Compound  Symmetry  System  Functional  Atomic volume [A^3/atom]
IrNi7Si8  Cm  at 2 GPa  PW91  12.5